Calculations on La₃Ir₂Ga₃ [Cmcm, #63] with DFT (r2SCAN) yield a mean Bader charge on lanthanum atoms of 1.38 e, a mean Bader charge on iridium atoms of -1.64 e and a mean Bader charge on gallium atoms of -0.29 e.

Calculations on AcBN₂ [P1̄, #2] with DFT (r2SCAN) yield a formation energy from the elements of -1.5 eV per atom.

With DFT (r2SCAN), we obtain for RhPd₂Sb₄ [C2/m, #12] an average volume per atom of 22 Å^3/atom.

With r2SCAN+rVV10, we obtain for Cs₂TlI₅ [I4mm, #107] an electron effective mass in the ab plane of 0.26 m₀ and a me* along c of 0.56 m₀.

Calculations on Ce₂NiN₂ [I4/mmm, #139] with DFT (r2SCAN) yield a n(Ce 5d) per atom summed over filled states of 1.8, a centroid of the occupied Ce 5d PDOS (EF = 0) of -3.02 eV, a n(Ce 4f) per atom summed over filled states of 1.0, a centroid of the occupied Ce 4f PDOS (EF = 0) of -0.91 eV, a n(Ni 3d) per atom summed over filled states of 8.7 and a centroid of the occupied Ni 3d PDOS (EF = 0) of -2.02 eV.

Calculations on Sc4Sn2C [I4/mmm] with DFT (r2SCAN) yield an average volume per atom of 21 Å^3/atom.

Calculations on Pu2Zn17 [R-3m] with DFT (r2SCAN) yield a modulus of the Pu atomic spin moment with SO coupling of 4.78 Bohr magnetons.

Calculations on LaAcMgO₄ [Cmcm, #63] with DFT (r2SCAN) yield a theoretical energy gap of 2.9 eV.

Calculations on La₂MgZr [P4/mmm, #123] with DFT (r2SCAN) yield an average volume per atom of 30 Å^3/atom.

Calculations on Cr₂CoIr₈ [C2/m, #12] with DFT (r2SCAN) yield an absolute value of the nuclear quadrupole coupling constant of cobalt of 42.1 MHz and a Co NQR frequency ν_NQR (highest line) of 8.87 MHz.

Calculations on Y3MgAg3In2 [Amm2] with DFT (r2SCAN) yield an incompressibility of 72 GPa.

With DFT (r2SCAN), we obtain for ScZr₅Rh₆ [Cmmm, #65] a wavelength of the dip in reflectivity of 490 nm and a reflectivity at the dip of 33 %.

Calculations on MoFe₄Pt [F4̄3m, #216] with DFT (r2SCAN) yield an interband imaginary permittivity ε″ at 3 eV of 23 and an interband imaginary permittivity ε″ at 5 eV of 10.

With DFT (r2SCAN), we obtain for half-Heusler MgAgSb an incompressibility of 54 GPa.

Calculations on Th4Sb2AsP [P2/m] with r2SCAN+rVV10 yield a n(Th 6d) per atom summed over filled states of 2.7, a n(Th 5f) per atom summed over filled states of 0.5, a centroid of the occupied Th 5f PDOS (EF = 0) of -1.85 eV, a n(Sb 5s) per atom summed over filled states of 1.4, a centroid of the occupied Sb 5s PDOS (EF = 0) of -9.46 eV and a n(Sb 5p) per atom summed over filled states of 3.6.

With DFT (r2SCAN), we obtain for LaNi6Al6 [Immm] a Vzz at the La nucleus of -6.57 ×10²¹ V/m², a ηQ(La) of 0.81, an absolute value of the nuclear quadrupole coupling constant of lanthanum of 32.7 MHz and a La NQR frequency ν_NQR (highest line) of 6.52 MHz.

Calculations on AgSc₂InTe₄ [Cmcm, #63] with r2SCAN+rVV10 yield a Vzz at the In nucleus of -3.15 ×10²¹ V/m², a ηQ(In) of 0.83, an absolute value of the nuclear quadrupole coupling constant of indium of 58.8 MHz and an In NQR frequency ν_NQR (highest line) of 9.23 MHz.

With r2SCAN+rVV10, we obtain for Cs₂TcBr₂Cl₄ [C2/m, #12] an antiferromagnetic ordering temperature of 21 K, a magnetic transition temperature (MFA) of 36 K, a Weiss constant θ of -48 K, a magnon bandwidth W of 7.3 meV and a maximum magnon velocity v_max of 5.0 km/s.

Calculations on CsCdScSe₃ [P2₁/m, #11] with r2SCAN+rVV10 yield an average electron effective mass of 1.00 m₀.

With r2SCAN+U, we obtain for Sr₂V₂OF₁₀ [Cmce, #64] an on-site magnetic moment m_O of -0.08 Bohr magnetons.

With DFT (r2SCAN), we obtain for Ni₇GeSb₂ [I4/mmm, #139] an absorption cross section per particle volume (C_abs/V) for a small sphere immersed in water, 400 to 700 nm of 20 μm²/μm³ and an absorption cross section per particle volume (C_abs/V) for a small sphere immersed in water, 700 to 1350 nm of 3.8 μm²/μm³.

Calculations on KCuF₅ [Immm, #71] with r2SCAN shifted to the HSE06 gap yield a static refractive index n(0) of 2.19, an optical permittivity ε_opt of 4.82, a 589 nm refractive index of 2.76, a long-wavelength refractive-index anisotropy of 0.945, a 589 nm birefringence of 1.956 and a photon energy at which the direct absorption coefficient reaches 1 μm⁻¹ of 2.66 eV.

Calculations on AgAuZnAl [F-43m] with DFT (r2SCAN) yield an absorption cross section per particle volume (C_abs/V) for a small sphere immersed in water, 400 to 700 nm of 12 μm²/μm³ and an absorption cross section per particle volume (C_abs/V) for a small sphere immersed in water, 700 to 1350 nm of 4.8 μm²/μm³.

With DFT (r2SCAN), we obtain for Sc₂IrAl₃ [R3̄m, #166] a density of states at the Fermi level of 0.62 per eV per atom.

Calculations on BaAg2TiF8 [P2/m] with DFT (r2SCAN) yield an elastic constant C44 of 9.8 GPa, an elastic constant C55 of 11.4 GPa, an elastic constant C66 of 9.6 GPa, an elastic constant C15 of -9.4 GPa, an elastic constant C25 of -4.1 GPa and an elastic constant C35 of -12.6 GPa.

With r2SCAN+rVV10, we obtain for Ag3Bi3TiSe8 [R-3m] an average volume per atom of 25 Å^3/atom.

With r2SCAN+rVV10, we obtain for LiBaSbSe₃ [Pbam, #55] an energy offset between the first and second valence bands of 0.00 eV.

With DFT (r2SCAN), we obtain for PdCu₄Au [F4̄3m, #216] an interband imaginary permittivity ε″ at 3 eV of 9.7 and an interband imaginary permittivity ε″ at 5 eV of 3.5.

With r2SCAN+rVV10, we obtain for C₁₂H₈Cu₂N₄S₃ [P2/c, #13] a convex hull distance ΔE_hull of 256 meV atom⁻¹, an E_coh of 5.03 eV per atom and a density of 2.03 g/cc.

Calculations on C₈H₉BrF₃NO [P1, #1] with r2SCAN+rVV10 shifted to the HSE06 gap yield a static refractive index n(0) of 1.65, an optical permittivity ε_opt of 2.71, a 589 nm refractive index of 1.67, a long-wavelength refractive-index anisotropy of 0.129, a 589 nm birefringence of 0.145 and a V-number of 40.

With r2SCAN+rVV10, we obtain for Sr₂Al₂Br [R3̄m, #166] a wavelength of the dip in reflectivity of 470 nm and a reflectivity at the dip of 36 %.

With DFT (r2SCAN), we obtain for Sr₂Au₄InSi₃ [P4̄m2, #115] a Vzz at the Sr nucleus of 2.46 ×10²¹ V/m², a ηQ(Sr) of 0.45, an absolute value of the nuclear quadrupole coupling constant of strontium of 18.2 MHz, a Sr NQR frequency ν_NQR (highest line) of 2.98 MHz, a Vzz at the In nucleus of -9.63 ×10²¹ V/m² and a ηQ(In) of 0.00.